First-principles data

At the r2SCAN-D4//ωB97X-D3(BJ) level, dissociative electron attachment to gas-phase MoHCl<sub>2</sub> yielding H⁻ and MoCl<sub>2</sub> (remark: not checked against measurements) shows a thermochemical threshold energy at 0 K of 1.81 eV.

According to PBE0-D3(BJ)//ωB97X-D3(BJ), the gas-phase dissociative ionization e⁻ + SiH2(OMe) → SiH2⁺ + OCH3 + 2 e⁻ (remark: not checked against measurements) has a thermochemical threshold energy at 0 K of 12.65 eV.

According to ωB97M-V//ωB97X-D3(BJ), HfCl<sub>2</sub>(OH)⁺ formation from gas-phase HfCl<sub>3</sub>(OH) (e⁻ + HfCl<sub>3</sub>(OH) → HfCl<sub>2</sub>(OH)⁺ + Cl + 2e⁻) (remark: not checked against measurements) has a thermochemical threshold energy at 0 K of 12.62 eV.

According to PBE0-D3(BJ)//ωB97X-D3(BJ), the gas-phase dissociative ionization e⁻ + TaCl4(OH) → TaCl3(OH) + Cl⁺ + 2 e⁻ (remark: not checked against measurements) has a thermochemical threshold energy at 0 K of 16.80 eV.

At the CCSD(T)//ωB97X-D3(BJ) level, the gas-phase dissociative ionization e⁻ + RuEt → Ru + C2H5⁺ + 2 e⁻ (remark: not checked against measurements; a species has a lower, rearranged form; an atom's spin-orbit lowering may be too small) shows a thermochemical threshold energy at 0 K of 10.20 eV.

According to ωB97M-V//ωB97X-D3(BJ), the gas-phase dissociative ionization e⁻ + SiH3(NsBu2) → SiH2(NsBu2)⁺ + H + 2 e⁻ (remark: not checked against measurements) has a thermochemical threshold energy at 0 K of 9.65 eV.

According to B2GP-PLYP-D3(BJ)//ωB97X-D3(BJ), the gas-phase electron-impact dissociative ionization ReO<sub>2</sub>(NH<sub>2</sub>) + e⁻ → O⁺ + ReO(NH<sub>2</sub>) + 2e⁻ (remark: not checked against measurements) has a thermochemical threshold energy at 0 K of 21.10 eV.

At the ωB97M-V//ωB97X-D3(BJ) level, the gas-phase dissociative electron attachment e⁻ + Ge(NHMe)4 → Ge(NHMe)3 + NHMe⁻ (remark: not checked against measurements) shows a thermochemical threshold energy at 0 K of 3.04 eV.

According to ωB97M-V//ωB97X-D3(BJ), electron-impact ion-pair formation from gas-phase V(O)H giving VH⁺ and O⁻ (remark: not checked against measurements; unsure, as CCSD(T) disagrees) has a thermochemical threshold energy at 0 K of 11.63 eV.

At the ωB97M-V//ωB97X-D3(BJ) level, the gas-phase DEA channel In(O<sub>2</sub>CH) + e⁻ → In⁻ + O<sub>2</sub>CH (remark: not checked against measurements; an atom's spin-orbit lowering may be too small) shows a thermochemical threshold energy at 0 K of 4.27 eV.

At the B2GP-PLYP-D3(BJ)//ωB97X-D3(BJ) level, dissociative electron attachment to gas-phase CFClI yielding I⁻ and CFCl (remark: not checked against measurements) shows a thermochemical threshold energy at 0 K of -1.60 eV.

At the ωB97M-V//ωB97X-D3(BJ) level, the gas-phase dissociative electron attachment e⁻ + Ga(NMe2)3 → Ga(NMe2)2 + NMe2⁻ (remark: not checked against measurements) shows a thermochemical threshold energy at 0 K of 2.71 eV.